DFT results

With ωB97M-V//ωB97X-D3(BJ), we obtain for gaseous Zn(tBu) (name: (tert-butyl)zinc) a cation relaxation energy (E_relaxed − E_neutral geometry) of -0.15 eV and a change in anion energy upon geometry optimization from the neutral structure of -0.02 eV.
With DD-PBE0 on HSE06 geometries, we obtain for a Zn antisite on the In site (ZnIn) in indium gallium zinc oxide (InGaZnO4) (P2/m) (Ga and Zn ordered in rows, charge 0, spin 1/2, on the In site with 6 O at a mean 2.19 Å, about C2h symmetry, nucleus: Ga with 5 O at 1.87 to 2.17 Å, 3.89 Å from the atom with the most spin, mean of 2 alike) (remark: the isotropic part lacks core polarization) a ⁶⁹Ga isotropic hyperfine coupling of -4.47 MHz and a ⁶⁹Ga anisotropic hyperfine parameter b (A∥ = a + 2b) of -0.11 MHz.
With ωB97M-V//PBE0-D3(BJ), we obtain for the gas-phase reaction SiH3(NiPr2) → SiH(NiPr2) + H2 (remark: this method missed its lab check) a ΔH^‡(298 K), single step of 250.5 kJ/mol, a Δ‡G (one step, 298 K, 1 bar) of 252 kJ/mol, a Δ‡G (one step, 500 K, 1 bar) of 252 kJ/mol and a Δ‡G (one step, 700 K, 1 bar) of 253 kJ/mol.
Calculations on GeH4 adsorbed on amorphous SiO2 dried to 1.4 free OH per nm², with strained Si atoms exposed (at a gas pressure of 10 Pa, in a 1.45 nm² simulation cell) with transition-state theory on ωB97M-V//r2SCAN+rVV10 (remark: not checked against measurements; one patch of a glass that a learned potential made; the slab has a lower form) yield a log10 of the fractional coverage of physisorbed or chemisorbed intact molecules in equilibrium with the gas at 250 °C, not counting reactions of -7.4.
With GGA-PBEsol, we obtain for chlorine segregated at the Cu(111)∥N-terminated wz-AlN(000-1) coincidence interface (one impurity atom per 0.72 nm², near-coincidence match of 13:9 surface cells, in-plane rotation 13.9°, misfit accommodated by straining AlN -2.2% and -2.2%) (remark: the same calculation in r2SCAN missed its lab check; an idealized interface, with no sites tried inside the AlN; the fracture surfaces are metastable; the conductor would break within itself first) a Rice-Wang embrittlement energy per solute atom, signed negative for embrittlers and positive for cohesion enhancers, solute ending up on the Cu fracture surface of -2.47 eV.
With r2SCAN+rVV10, we obtain for pseudomorphic Mo/Au(111) a minimum principal heteroepitaxial strain from its own bcc (110) lattice (positive for tension) of -7.8 %, a higher principal in-plane strain of the film from lattice mismatch, relative to its own bcc (110) (tensile > 0) of 13.0 % and a lattice mismatch strain of the film against fcc (111) at the same volume per atom (positive if the film is stretched) of 3.5 %.
Calculations on an Y vacancy (VY) in yttrium monosilicide (YSi) (Cmcm) with RPBE + transition-state theory with r2SCAN vibrations (remark: the same calculation in r2SCAN missed its lab check on diffusion in compounds) yield a log₁₀ of the defect's own diffusivity parallel to a (cm²/s, not multiplied by defect concentration) at 300 °C of -19.3.
Calculations on an ordered monolayer of the phosphonic acid C8H19O3P (R-PO(OH)2 → RPO3* + H2, R = octyl) on clean Co(0001) (3.81 molecules/nm², 1 per cell) with rev-vdW-DF2 (remark: this kind of calculation missed its lab check; such changes were mostly too negative) yield a coating-induced work function change of -0.86 eV.
Calculations on the gas-phase dissociation B(vinyl)Cl2⁻ → B(vinyl)Cl⁻ + Cl with ωB97M-V//ωB97X-D3(BJ) (remark: not checked against measurements; a ground state's spin is unsure) yield a dissociation energy (T = 0 K) of 5.16 eV.
With GGA-PBEsol, we obtain for V_Ni on NiAl(210) (CsCl prototype, Al termination) (lowest-energy termination, no surface reconstruction) (remark: the same calculation in r2SCAN missed its lab check on pure metals' adatoms) a hopping barrier along [001] of 1.28 eV and a diffusion activation energy parallel to [001], including the defect formation energy, for the stoichiometric crystal at 300 °C of 1.78 eV.
Calculations on As in place of one Ni atom 0.3 Å below the Ni/Si-terminated NiSi(111) surface (axes b < a < c, As relaxes off the site) with rev-vdW-DF2 (remark: this method missed its lab check on pure metals) yield a substitutional formation energy E_f (μ_As from gaseous AsH3 minus 3/2 H2, μ_Ni from ferromagnetic solid Ni) of -0.39 eV.
Calculations on randomly placed interstitial O atoms in NiSi2 (Fm-3m) (5.8 per 100 lattice sites) with LDA on PBEsol geometries (remark: not fully relaxed) yield a N(E_F) of 0.29 states/(eV atom).
With HSE06-D3(BJ)//r2SCAN+rVV10, we obtain for the reaction Al* + 3 F* + 2 HNMe2(g) → Al vacancy + AlF(NMe2)2(g) + 2 HF(g) at a top Al atom (originally bonded to 4 F and 2 O) on amorphous AlOF (in a rebuilt form of the surface, 1.39 nm² cell) (remark: r2SCAN+rVV10 missed its lab check on which materials etch; one site of one small amorphous model) an energy change of the overall reaction per etched atom of 7.16 eV.
Calculations on a single Ru adatom on the Ru_0.75Mn_0.25 surface alloy on Ru(0001) (alloyed in the top layer only) with GGA-PBEsol (remark: the added element's arrangement is assumed) yield a d_min(adatom–Ru) at the saddle point of the lowest-energy hopping path of 2.30 Å, a z_TS − z_top(clean) for the lowest-barrier hop of 1.71 Å, a Bader charge at the saddle point of the lowest-barrier hop of -0.15 e and a Hirshfeld spin moment (absolute value) of the diffusing adatom at the top of the lowest hopping barrier of 0.22 μ_B.
With r²SCAN, we obtain for an In atom (bonded to 5 O; 3.76 Å from the defect) at interstitial H (charge -1; as a hydroxyl; nearest metals In at 2.3 Å, Zn at 2.4 Å, In at 2.5 Å, Zn at 2.5 Å and In at 2.7 Å) in amorphous 4:1:1 indium-gallium-zinc oxide (remark: such values missed their lab check, which had only other elements; a learned potential made the glass; it may ionize in a larger cell; metals trap two of the electrons, and in HSE06 such forms are almost never as stable as charge +1) a ¹¹⁵In NQCC (C_Q) of 152 MHz and an asymmetry parameter of the nuclear quadrupole interaction of 0.85.
With HSE06 on r2SCAN geometries, we obtain for an O atom (bonded to 1 In and 2 Ga; to 2 In and 1 Ga without the defect; 3.79 Å from the defect) at an O vacancy holding one H (charge +1; as H on metal; the missing O was bonded to 1 In, 1 Ga and 2 Zn; nearest metals Zn at 1.9 Å, Zn at 2.0 Å, Ga at 2.9 Å, Ga at 3.0 Å and In at 3.7 Å) in amorphous 4:2:3 indium-gallium-zinc oxide (remark: such values missed their lab check; a learned potential made the glass; includes a lasting rearrangement of the glass) a ¹⁷O quadrupolar coupling constant C_Q of 4.38 MHz.
With PBE0-D3(BJ)//ωB97X-D3(BJ), we obtain for the gas-phase ligand exchange Ru(Me-amd)2(CO)2 + BH3 → RuH(Me-amd)(CO)2 + BH2N(C(CH3)(NCH3))(CH3) (Me-amd: N,N'-dimethylacetamidinate) (remark: not checked against measurements) a ΔH_TS (298 K, singlet, step 1 of 2, vs. separated reactants) of -91.3 kJ/mol.
Calculations on a restructured amorphous Si3N4 surface bearing NH2 and NH following exchange of 3.4 NH2 per nm² for chlorine (1.16 nm^2 surface supercell) with r2SCAN+rVV10 (remark: a rebuilt layer, which a real surface needn't reach; one patch of a glass that a learned potential made) yield a shift of the vacuum level from the unmodified surface, relative to the potential deep in the slab of 1.24 eV.
Calculations on an ordered monolayer of the silanetriol C8H20O3Si (O-H* + R-Si(OH)3 → O-Si(OH)2R* + H2O, R = octyl) on hydroxylated α-Al2O3(0001) slab with 15.3 bridging OH per nm² of surface (5.11 molecules/nm², 1 per cell) with r2SCAN+rVV10 on rev-vdW-DF2 geometries (remark: this kind of calculation missed its lab check; such changes were mostly too negative; the silanes aren't cross-linked) yield a coating-induced vacuum level shift without band bending of 1.05 eV.
Calculations on the reaction Si-O + H2 → Si-H + H-O of one molecule with one Si-O bond in vitreous HfSiO4 (one reaction site chosen for a low transition state: 1.59 Å bond, attacked Si 4-fold coordinated by O, leaving O linked to 1 Si and 1 Hf at 103° from the bond) with transition-state theory on r2SCAN+rVV10 (remark: not checked against measurements; a learned potential made the glass; may be several orders of magnitude too high; the search is unsure in glasses with a metal; the attacked bond doesn't fully break; no tunnelling or back reaction) yield a log₁₀ k (k in s⁻¹, from the reactant complex, 25 °C) of -14.3 and a base-10 logarithm of the per-bond reaction rate in s⁻¹ under equilibrium with the gas phase (p = 1 bar, T = 25 °C) of -20.8.
Calculations on interstitial C in 4H-SiC (P63mc) (4H polytype, charge 0, Cs symmetry, local vibrational mode: the 3rd highest of 4, mostly of atoms other than the defect's C) with RPBE at r2SCAN's lattice (remark: the ground state's spin is unsure) yield a harmonic wavenumber of 1006 cm-1.
With r2SCAN+rVV10, we obtain for a single Ir adatom on Si(111), with one F on each top Si atom (remark: this method missed its lab check on metal adatoms; it lies within the top layers, so is no ordinary adatom; may depend on the cell and k-mesh; an idealized termination) an adsorption energy relative to the free atom (negative = bound) of -5.928 eV.
With r2SCAN+rVV10, we obtain for monoclinic (P21/c) Hf0.5Zr0.5O2 with uncompensated vacancies on 1.56% of the O sites (clamped to the polar phase's (111) plane at +2% biaxial strain, in its own lowest orientation, one quasi-random Hf16Zr16O63 cell) a volume/cation of 33.46 Å^3 and a mean of the two in-plane normal stresses (positive in tension) of -2.0 GPa.
With r2SCAN+rVV10//rev-vdW-DF2, we obtain for CH2C(CH)O* on Pt(111) (remark: the same calculation in rev-vdW-DF2 missed its lab check) a formation energy w.r.t. CH4(g) + H2O(g) + H2(g) of 3.67 eV.